Simulation summary

Compound & Space group & Case & observed & Method & Remark & E$_{vac}$ − E$_{VBM}$ [eV] \\
\hline
(10$\bar{1}$0)-oriented wurtzite indium mononitride surface & - & t$_{film}$ = 9.2 Å & - & r2SCAN & - & 5.21 \\
Janus PtSSe & P3m1 & sheet, 2 layers & - & PBE+D3(BJ) & doubtful & 5.67 \\
(11$\bar{2}$0)-oriented CuPt-type In$_{0.5}$Ga$_{0.5}$As surface & - & t$_{film}$ = 6.3 Å & - & r2SCAN & - & 5.20 \\
(100)-oriented Pb$_{6}$S$_{5}$Se surface & C2/m, No. 12 & t$_{film}$ = 19.2 Å & - & r2SCAN & - & 4.41 \\
ZrSe2 & - & sheet & - & MS2 & - & 5.78 \\
SbBr$_{3}$ (antimony(III) bromide) & C2/m, No. 12 & isolated sheet, thickness of 2 layers & - & PBE+D3 & - & 6.59 \\
Hf$_{3}$S$_{5}$Te & Cm, No. 8 & isolated sheet, thickness of 2 layers & - & r2SCAN+rVV10 & doubtful & 5.12 \\
Zn3SSeTe(11-20) & P3m1 & 4.0 Å thick film & - & PBEsol & - & 5.74 \\
alpha-SnS & Pnma & (010) surface, 8.1 Å film & SnS (Pnma): ionisation energy 4.71 eV (single crystal, 300 K, XPS) & HSE06@PBE & - & 5.48 \\
(010)-oriented Ga$_{3}$P$_{2}$As surface & Imm2, No. 44 & t$_{film}$ = 11.7 Å & - & HSE06@PBE & - & 5.51 \\
TiGeO4 & Cmmm & (010) surface, 12.9 Å film & - & LDA & - & 7.94 \\
(001)-oriented orthorhombic sodium borofluoride surface & - & t$_{film}$ = 13.7 Å & - & PBEsol & - & 9.24 \\
(010)-oriented In$_{2}$AlPSb$_{2}$ surface & Cm, No. 8 & t$_{film}$ = 6.6 Å & - & HSE06 & - & 5.37 \\
(100)-oriented body-centered tetragonal zinc monoxide surface & - & t$_{film}$ = 11.0 Å & ZnO (P63mc): ionisation energy 7.4 eV & r2SCAN & - & 5.74 \\
(11$\bar{2}$0)-oriented ordered Hg$_{0.5}$Zn$_{0.5}$Te surface & P3m1, No. 156 & t$_{film}$ = 8.9 Å & - & RPBE+D3(BJ) & - & 5.10 \\
(11$\bar{2}$0)-oriented ordered Mg$_{0.5}$Zn$_{0.5}$O surface & P3m1, No. 156 & t$_{film}$ = 9.9 Å & - & PBE & - & 5.73 \\
(10$\bar{1}$0)-oriented ordered ZnS$_{0.5}$Se$_{0.5}$ surface & P6$_{3}$mc, No. 186 & t$_{film}$ = 3.4 Å & - & HSE06@PBE & - & 6.54 \\
In5PAs4 & I-4m2 & (100) surface, 4.3 Å film & - & LDA & - & 5.24 \\
LaYO$_{3}$ (lanthanum yttriate) & P3m1, No. 156 & (11$\bar{2}$0) slab, t$_{film}$ = 7.6 Å & - & PBE & - & 4.17 \\
(100)-oriented ordered Mg$_{0.2}$Zn$_{0.8}$S surface & Imm2, No. 44 & t$_{film}$ = 3.8 Å & - & r2SCAN+D4 & - & 6.46 \\
BiTeI (bismuth tellurium iodide) & P6$_{3}$mc, No. 186 & isolated sheet, thickness of 2 layers & - & PBE+D3(BJ) & doubtful & 5.04 \\
Ta$_{2}$O$_{5}$ (ditantalum pentoxide) & Pmmn, No. 59 & (010) slab, t$_{film}$ = 13.0 Å & - & PBE & - & 5.51 \\
TlBiTe$_{2}$ (thallium bismuth ditelluride) & - & (11$\bar{2}$0)-oriented film, ~11 Å thick, outermost Bi replaced by Lu & - & PBEsol & - & 4.48 \\
MgAl$_{2}$H$_{8}$ (magnesium aluminium hydride) & - & point defect Va$_{\mathrm{Al}}$[0] in a sheet, 44-atom supercell & - & PBEsol & doubtful & 5.60 \\